Within r2SCAN, the (110) face of ZnIn2GeN4 [#31] is found to have a molecular adsorption energy of H2O with the functional used of -1.38 eV. The (010) face of MgIn2SnN4 [#31] was studied in r²SCAN+rVV10, where its molecular adsorption energy of H2O with the functional used equals -0.87 eV. The (10-12) surface of YPtSbO6 [P-31c] was studied in r2SCAN, where its molecular adsorption energy of H2O with the functional used equals -1.61 eV.